HSE06 run on AgCu₂Pd in P4/mmm, No. 123 finished: bulk modulus B = 127 GPa
SevenNet-l3i5 (machine-learned potential) run on ZnTiLa₂As₂O₂ in P4̄m2, No. 115 finished: bulk modulus B = 66 GPa
PET-OMat-S (machine-learned potential) run on Ta₂K₂Se₃S in P3m1, No. 156 finished: bulk modulus B = 64 GPa
PBEsol run on NiMo₂W in P4/mmm, No. 123 finished: bulk modulus B = 274 GPa
PET-OMat-S (machine-learned potential) run on LiGe₂P₃ in Cc, No. 9 finished: bulk modulus B = 52 GPa
PET-MAD-S 1.6 (machine-learned potential) run on Zn₄HgSSe₄ in R3m, No. 160 finished: bulk modulus B = 59 GPa
r2SCAN run on Ru₃Ir₃Nb₂ in P3̄m1, No. 164 finished: bulk modulus B = 310 GPa
MACE-MPA-0 (machine-learned potential) run on CdAuSrGe₂ in I4̄m2, No. 119 finished: bulk modulus B = 59 GPa
PBEsol run on Cu3VSSe3 in R3m finished: bulk modulus B = 44 GPa
AM05+U run on ZnKRbTe in F4̄3m, No. 216 finished: bulk modulus B = 13 GPa
PBEsol run on V2Cu3Pd3 in Fmmm finished: bulk modulus B = 180 GPa
PBEsol run on Y3Co3Ge in Cmcm finished: bulk modulus B = 103 GPa
HSE06 run on Al₂Cu₂AgPt₃ in Pmmm, No. 47 finished: bulk modulus B = 178 GPa
r²SCAN+rVV10 run on ZrSSe in P6₃mc, No. 186 finished: bulk modulus B = 35 GPa
PET-OMat-S (machine-learned potential) run on NiPtZr₂Si₂ in R3m, No. 160 finished: bulk modulus B = 135 GPa
PBEsol run on BiIn₃Cu₂ in Fmm2, No. 42 finished: bulk modulus B = 72 GPa
MACE-MPA-0+D3(BJ) (machine-learned potential) run on In6AlP5Sb2 in R3m finished: bulk modulus B = 62 GPa
r2SCAN run on CdMgS₂ in Amm2, No. 38 finished: bulk modulus B = 28 GPa
PET-MAD-S 1.6 (machine-learned potential) run on ZnCd₆S₃Te₄ in R3m, No. 160 finished: bulk modulus B = 46 GPa
MACE-MPA-0 (machine-learned potential) run on Ag₂Ni₈Fe in C2/m, No. 12 finished: bulk modulus B = 164 GPa
SevenNet-l3i5 (machine-learned potential) run on Al₆Zn₂Mn in P6̄2c, No. 190 finished: bulk modulus B = 94 GPa
PET-OMat-S (machine-learned potential) run on WLiAgO₄ in I4̄, No. 82 finished: bulk modulus B = 35 GPa
PET-OMat-S (machine-learned potential) run on PtSnS₄ in Pma2, No. 28 finished: bulk modulus B = 43 GPa
PET-OMAD-S (machine-learned potential) run on Al₃In₄P₆Sb in R3m, No. 160 finished: bulk modulus B = 67 GPa
SevenNet-l3i5 (machine-learned potential) run on CoLaGe in I4₁md, No. 109 finished: bulk modulus B = 92 GPa
rVV10 run on elemental bromine in I4/mmm, No. 139 finished: bulk modulus B = 28 GPa [measured: Br (solid, Cmce): bulk modulus = 14.3 GPa]
PBEsol run on FeGa6Ge2 in P-62m, on the lattice of FeAl6Ge2 finished: bulk modulus B = 100 GPa
PET-OMat-S (machine-learned potential) run on PdZr₃Si₃ in C2/m, No. 12 finished: bulk modulus B = 147 GPa
r2SCAN run on CdCu₂SiSe₂Te₂ in Fmm2, No. 42 finished: bulk modulus B = 59 GPa
PET-OMat-S+D3(BJ) (machine-learned potential) run on HfCu₂MgTe₄ in I4̄2m, No. 121 finished: bulk modulus B = 52 GPa
PET-OMat-S (machine-learned potential) run on AuPb in P63/mmc, on the lattice of AuSn finished: bulk modulus B = 90 GPa
PET-OMat-S (machine-learned potential) run on AlCu11 in C2/m finished: bulk modulus B = 139 GPa